Simulation summary

Formula & Symmetry & Method & Result \\
\hline
Ca6Sb2ON & Fm-3m & DFT-r2SCAN & average Ca Bader charge 1.36 e; average Sb Bader charge -2.26 e; average O Bader charge -1.57 e; average N Bader charge -2.03 e \\
LaSc2S3 & P-3m1 & DFT-r2SCAN & reflectance at 450 nm 13 %; reflectance at 550 nm 46 %; reflectance at 633 nm 76 %; reflectance at 650 nm 78 % \\